Within LAK on r2SCAN geometries, an H atom (neighbours Zn at 1.60 Å (which has 3 O), Zn at 1.87 Å (4 O); nearest O at 2.43 and 2.51 Å) at an O vacancy holding two H (charge 0; as two H on metals; the missing O was bonded to 2 In and 2 Zn; nearest metals In at 2.2 Å, In at 2.2 Å, Zn at 2.4 Å, Zn at 3.1 Å and Zn at 3.1 Å) in amorphous InGaZnO_x (In/Ga/Zn molar ratio 2/1/3) (remark: such values missed their lab check, which had only other elements; a learned potential made the glass) is found to have a C_Q (e²qQ/h) of ²H of 0.052 MHz and a η (EFG) of 0.55.
The reaction OH* + EtOH → OEt* + H2O (surface group's replacement) on amorphous InGaZnO4 with 6.9 OH per nm² (1.16 nm² cell) was studied in r2SCAN+rVV10 (remark: one patch of a glass that a learned potential made), where its final-state Ga–O bond length (new bond) equals 2.15 Å.
the dissociation of adsorbed H2 into 2 adsorbed H on Si-terminated NiSi2(111) precovered with Ni at 13.0 atoms/nm² (1.15 nm² cell) was studied in RPBE//rev-vdW-DF2 (remark: not checked against measurements), where its ΔE of reaction with adsorbates at infinite separation equals 0.35 eV.
Within r2SCAN with half a core hole, an O atom (neighbours Ga at 1.85 Å (which has 4 O), Ga at 1.89 Å (4 O), Ga at 1.89 Å (4 O)) in amorphous In-Ga oxide (In:Ga = 1:5) (defect-free, quenched sample 4, 1 eV broadening, energy scale calibrated to ZnO's measured peak) (remark: such values missed their lab check; a learned potential made the glass) is found to have an E_onset (O K-edge, σ = 0.25 Mb) of 533.25 eV, an O K-edge XAS centroid (528–548 eV) of 539.33 eV, an E_peak (O K-edge XAS, peak 1 of 3) of 535.7 eV, a position of the 2nd of 3 oxygen K-edge absorption peaks of 540.6 eV and an O K-edge XANES peak position (peak 3 of 3) of 545.7 eV.
SiHI adsorbed on the Ru/Si-terminated (110) facet of RuSi with CsCl-type structure at an Si precoverage of 14.4 per nm² (0.97 nm² cell) was studied in optB88-vdW//rev-vdW-DF2 (remark: the same calculation in rev-vdW-DF2 missed its lab check on clean surfaces; the surface itself rearranges), where its E_form (ref. SiH4(g), HI(g), H2(g)) equals -1.30 eV and its ΔE_ads relative to the clean surface (positive = weaker adsorption) equals 0.46 eV.
An O atom (in Cl3HMoO2; bonded to H, O and Mo; donating an H bond to O) of the adsorbed product of the step O-MoCl4* + H2O2 → O-MoCl3(OOH)* + HCl (earlier: MoCl5 binds at O-H and loses Cl as HCl) on α-cristobalite SiO2(101) surface with 4.9 single silanol groups per nm² (coverage 0.61 per nm²) was studied in PBEsol ΔSCF on r2SCAN+rVV10 geometries (remark: its lab check passed, but had no case like this; the product may have lower forms; less sure, as electrons probably drifted into a level that the hole pulls down), where its EB(O 1s) (adsorbate-free surface E_vac = 0, calibrated to one experimental line) equals 540.26 eV and its O 1s CLS relative to the substrate component equals 2.32 eV.
wet-etch cleavage of the B–N linkage in B(NH2)(OH)–NHB(NH2)2 by HF together with H3O⁺ in aqueous solution, a cluster model for boron nitride (3 further explicit waters, etchant at 1 mol/L, its parts already together, associative path) was studied in r2SCAN-D4/SMD//B3LYP-D4 (remark: this method missed its lab check; no saddle was found, so a constrained structure stands in for it), where its Gibbs free energy of TS3 (B-N bond cleavage) relative to the separated reactants at 25 °C equals -23.5 kJ/mol.
Mg diffusion in bulk hcp Ru was studied in DFT (r2SCAN) (remark: this method missed its lab check), where its activation energy of diffusion, Ea, with any defect formation energy included equals 4.90 eV.
A pair made of a Sc-on-Al substitution and a Ti-on-Al substitution (Sc_Al–Ti_Al) in w-AlN (in its lowest form at each charge) was studied in DFT (r2SCAN) (remark: not checked against measurements), where its (+1/0) CTL above the VBM equals 3.17 eV, its pressure dependence of the (+1/0) level above EV, d(ET − EV)/dP equals 9 meV/GPa and its d(EC − ET)/dp, +1/0 level equals 33 meV/GPa.
Within RPBE//rev-vdW-DF2, ZrF4 on aluminum-terminated D0₂₃-structured ZrAl3(110) (remark: the same calculation in rev-vdW-DF2 missed its lab check) is found to have a surface binding energy of the adsorbate, Eb (negative if bound) of -1.07 eV and a ΔEf (vs. Zr(s), HF(g), H2(g)) of -7.54 eV.
inward diffusion of N at the Al-terminated RuAl(100) surface (the most weakly bound atom of an adsorbed layer of 9.8 N atoms/nm² (7 per cell), with the others left on the surface, from its most stable site up to 2.15 Å deep to that 2.15 to 4.3 Å deep) was studied in rev-vdW-DF2 (remark: not checked against measurements; the saddle leads to a state with another adatom moved; not the effective barrier, as the route passes a lower minimum that would trap the atom), where its energy of the saddle point relative to the starting site, without zero-point energy equals 1.80 eV.
A Zn atom (bonded to 4 O; to 5 O without the defect; 3.47 Å from the defect) at an O vacancy holding two H (charge 0; as two H on metals; the missing O was bonded to 4 Zn; nearest metals Zn at 1.9 Å, Zn at 1.9 Å, Zn at 2.3 Å, Zn at 2.4 Å and Zn at 3.1 Å) in amorphous indium-zinc oxide (1:5 In:Zn) was studied in DFT (r2SCAN) (remark: not checked against measurements; a learned potential made the glass; with the core hole its sign may differ), where its initial-state contribution to the Zn 1s binding energy shift from the average over Zn atoms in the defect-free film equals 0.13 eV and its initial-state contribution to the Zn 1s binding energy shift, referenced to the same atom with no defect present equals 0.25 eV.
one H atom on free-standing monolayer h-BN with a six-atom hole (one ring) whose 6 rim atoms each carry one H (at the transition state for passing through) was studied in RPBE-D3(0) on r2SCAN+rVV10 geometries (remark: a lower path may be missing; changing places with one of the sheet's atoms may be far easier; changing places with one of the sheet's atoms is probably far easier), where its total magnetic moment equals 1 Bohr magnetons.
Within r2SCAN+rVV10, the band of the bend of CH bonded to two C and Ir (mixed with the C-C stretch of CH bonded to two C and Ir; bend of CH bonded to two C and Pt; the 4th highest in wavenumber of 6 such; one mode per cell) at the reacting site after the step Pt(MeCp)Me3 → Pt(MeCp)Me2* + Me* on bare iridium (111) substrate (1.0 nm² cell) (remark: not checked against measurements; other bonds also changed, which the equation doesn't show; the product may have lower forms) is found to have an infrared intensity I⊥ (per cell, field perpendicular to the surface plane) of 0.0 km/mol.
Within DD-RSH-CAM, Ni at an interstitial site (Ni_i) in cristobalite-like GeSe2 (No. 122) (remark: a lower state may be missing; this method missed its lab check on levels) is found to have an emission FWHM at 300 K for hole capture in charge state +1 of 0.25 eV.
An O atom (bonded to 4 Ga at 1.95 to 2.10 Å) in am-Ga2O3 (defect-free, quenched sample 7) was studied in LAK on r2SCAN geometries (remark: such values missed their lab check; a learned potential made the glass), where its C_Q(¹⁷O) equals 1.51 MHz.
Within PBEsol on HSE06 geometries, an O vacancy (charge +2; 5.5 Å into the amorphous SiO2 from the interface; nearest its centre are Si at 2.0 Å, O at 2.4 Å and O at 2.4 Å) in a stack of SiO2/GaN(1-100) interface (remark: atoms' shifts narrowly missed their lab check; one small model of the interface) is found to have an initial-state ΔBE(Si 2p) due to the defect (single atom, higher ΔBE of 2 site types 3.5 Å from defect center) of 1.68 eV, an O 1s ΔBE due to the defect (initial state, single atom, r = 3.9 Å from the defect centre) of 1.13 eV, a Si 2p ΔBE due to the defect (initial state, single atom, r = 4.0 Å from the defect centre) of 2.05 eV, an O 1s ΔBE due to the defect (initial state, single atom, r = 4.0 Å from the defect centre) of 1.56 eV and an O 1s ΔBE due to the defect (initial state, single atom, r = 4.1 Å from the defect centre) of 0.71 eV.
Within B3LYP-D4/C-PCM, the aqueous cleavage of the Hf-O bond of Hf(OH)3-OY(OH)2(H2O) (a cluster model of doped or mixed HfO2) by F⁻ (3 further explicit waters, etchant at 1 mol/L, a path on which the metal first binds the new group) (remark: this method missed its lab check; the metal has fewer neighbors than in many solids, so may react far more easily than its film; the metal may hold too few waters; ωB97M-V's barriers on metals are below measured ones; forms with a further bridge, which can be much lower, were left out) is found to have a Gibbs free energy increase at 25 °C between the two points that define the ωB97M-V barrier of 37.5 kJ/mol.
A Ga atom (neighbours O at 1.82 and 1.83 Å; H at 1.72 Å; nearest metal In at 3.02 Å; 1.72 Å from the defect) with the most spin in its sphere at an O vacancy holding one H (charge 0; as H on metal; the missing O was bonded to 3 In; nearest metals Ga at 2.0 Å, In at 2.3 Å, In at 2.3 Å, In at 2.6 Å and In at 3.7 Å) in amorphous InGaZnO_x (In/Ga/Zn molar ratio 4/1/1) was studied in DFT (r2SCAN) (remark: a learned potential made the glass; the structure isn't a minimum in HSE06; it may ionize in a larger cell; this form is never the stable one in HSE06), where its integrated s spin density within the atom's PAW sphere equals 0.104 electrons, its p component of the local spin magnetization in the PAW sphere equals 0.111 electrons and its d spin density integrated over the atom's PAW sphere equals 0.005 electrons.
Within r2SCAN on r2SCAN+rVV10 geometries, the 7-cation-layer free-standing (0001) slab of hexagonal wurtzite GaN (P63mc) (2×2 cell, with 3 × (OH⁻ added on the positive face and H⁺ added on the negative face), doped with 1 In for Ga per 35 Å² cell, dopants in the middle layers) (remark: not checked against measurements) is found to have a solution energy (taking up wurtzite InN and giving off wurtzite GaN) of 0.542 eV per In.
Vacancy-assisted Be migration in hexagonal NbSi2 (No. 180) (on Si's site, paired with a vacancy of Si) was studied in RPBE on r2SCAN geometries (remark: not checked against measurements), where its binding energy of the solute–vacancy pair (positive values mean binding) equals -0.07 eV.
gaseous SiBr3SiBrF2 was studied in ωB97X-D3(BJ), where its total dipole moment equals 0.82 D.
Within DFT (r2SCAN), vacancy-assisted Zn migration in cubic OsAl (No. 221) (on Os's site, paired with a vacancy of Os) (remark: not checked against measurements) is found to have a binding energy of the solute–vacancy pair (positive values mean binding) of 0.29 eV.
A Zn atom (with a share of the trapped electrons; neighbours O at 1.89, 1.96 and 2.49 Å; nearest metal Ga at 2.40 Å; 1.46 Å from the defect) at an O vacancy (charge 0; the missing O was bonded to 1 Ga and 2 Zn; nearest metals Zn at 1.5 Å, Ga at 1.7 Å, Zn at 1.9 Å, Ga at 3.2 Å and In at 3.6 Å) in amorphous InGaZnO_x (In/Ga/Zn molar ratio 1/4/1) was studied in r2SCAN ΔSCF (remark: not checked against measurements; a learned potential made the glass; includes a lasting rearrangement of the glass), where its Zn 2p chemical shift in binding energy, referenced to the average of all Zn sites in the defect-free film equals 0.50 eV.
Within r2SCAN ΔSCF, an O atom (neighbours Ga at 1.83 Å (which has 4 O), Ga at 1.90 Å (4 O), Zn at 1.95 Å (4 O)) in amorphous Ga-Zn oxide (Ga:Zn = 5:1) (defect-free, quenched sample 7) (remark: not checked against measurements; a learned potential made the glass) is found to have an O 1s chemical shift in binding energy, referenced to the average of all O sites in the defect-free film of -0.18 eV.
polar o-ZrO2 with 6.25% of the cations replaced by La and 1.56% of the O sites left vacant as compensation ((111) film at -3% biaxial strain, one quasi-random Zr30La2O63 cell, lowest unconstrained path found for polarization reversal in 32 formula units) was studied in HSE06 on r2SCAN+rVV10 geometries, where its theoretical band gap Eg (at the transition state) equals 4.5 eV.
Within DFT-PBEsol, the band of the antisymmetric Ga-N stretch of N bonded to three Ga and Si (the higher in wavenumber of 2 such; one mode per cell) at the reacting site after the step SiMe3(NMe2) → SiMe3* + NMe2* on bare GaN(10-10) (1.0 nm² cell) (remark: the product may have lower forms) is found to have a vibrational frequency in the harmonic approximation of 577 cm⁻¹.
The etch reaction InF3(s) + 3 Hdmae(g) → In(dmae)3(g) + 3 HF(g) (dmae = 2-dimethylaminoethoxide) of InF3 (bulk) (R-3c) was studied in ωB97M-V//r2SCAN+rVV10 (remark: only r2SCAN+rVV10 has a lab check's verdict), where its overall ΔE per removed atom equals 2.57 eV.
the reaction Ta(CH3)3Cl2* → Ta(CH3)2Cl2* + CH3* on Al-terminated Al3Ta(110) precovered with 5.0 C2H5 per nm² (1.4 nm² cell) was studied in rev-vdW-DF2 (remark: this method missed its lab check on clean surfaces' barriers; the barrier may be too high, as the path starts above the reactants' lowest state; a lower path may have been missed; DFT didn't follow the whole path), where its ETS − EIS, with the adsorbed reactant as initial state equals 1.54 eV and its transition-state energy relative to the gas-phase reactant equals 1.12 eV.
Within r2SCAN ΔSCF, a pair made of a Sn-on-Hf substitution and a W-on-Hf substitution (Sn_Hf–W_Hf) in baddeleyite-type HfO2 (charge +2, atom: W with 7 O at 1.87 to 2.23 Å, part of the defect) (remark: such values missed their lab check, which had only other elements) is found to have a ΔEB(W 4f) relative to W_Hf (q = +2) of -0.12 eV, an initial-state term of ΔEB(W 4f) (reference: W on the Hf site, defect charge +2) of -0.14 eV and a final-state relaxation contribution to the W 4f BE shift (reference: W on the Hf sublattice at charge +2) of 0.02 eV.
A pair made of an O-on-P substitution and a S-on-P substitution (O_P–S_P) in zinc-blende GaP (charge +1, spin 1/2, about Cs symmetry, nucleus: S with 4 Ga at 2.42 to 2.46 Å, part of the defect, 2.46 Å from the atom with the most spin) was studied in PBEsol on HSE06 geometries (remark: this charge is never the stable one; the isotropic part lacks core polarization), where its isotropic hyperfine parameter a for ³³S equals 19.2 MHz and its anisotropic ³³S hyperfine parameter b (A∥ = a + 2b) equals 3.86 MHz.
The band of the rock of SiH2 bonded to Cl and Ge (one mode per cell) at the reacting site after the step SiH2Cl2(g) → SiH2Cl* + Cl* (at neighbouring atoms of two dimers in one row (bare Ge and bare Ge)) on otherwise H-terminated Si(001)-2×1 (2.4 nm² cell) was studied in r2SCAN+rVV10 (remark: not checked against measurements; the product may have lower forms), where its infrared intensity I⊥ (per cell, field perpendicular to the surface plane) equals 2.2 km/mol.